W₂SiO₆ [Pnma, orthorhombic] / DFT-r2SCAN / ΔHf: -2.28 eV atom⁻¹
PtWSe4 [P312] / r2SCAN+rVV10 / V/N: 22.2 A^3/atom
Nb₂MnCoSi₂ [Pmc2₁, orthorhombic] / DFT-r2SCAN / magnetization M: 0.00 Bohr magnetons per atom
Cu2AuAsS4 [I-42m] / r2SCAN+rVV10 / magnetization M: 0.00 Bohr magnetons per atom
BaTiAs₂ [Cccm, orthorhombic] / DFT-r2SCAN / V/N: 29.4 A^3/atom
TlLaTe₂ [R3̄m, rhombohedral] / r2SCAN+rVV10 / incompressibility: 33 GPa
FePO4 [P-1], (001) surface / DFT-r2SCAN / VBM depth below vacuum: 7.80 eV
Zr₂TiN₂ [C2/m, monoclinic], (201̄) surface plane / DFT-r2SCAN / work function: 2.97 eV
TlCrTe₂ [Fd3̄m, cubic] / r2SCAN+rVV10 / shear modulus μ: 25 GPa / Young modulus: 63 GPa
ScAg₂Ga [Fm3̄m, cubic] / r2SCAN+rVV10 / magnetization M: 0.00 Bohr magnetons per atom
Ba₂Sr(BO₃)₂ [C2/m, monoclinic], (112̄) surface plane / DFT-r2SCAN / surface energy σ: 0.45 J/m^2
LiSrP [P6₃/mmc, hexagonal] / an optimally tuned hybrid with spin-orbit coupling / theoretical energy gap: 2.33 eV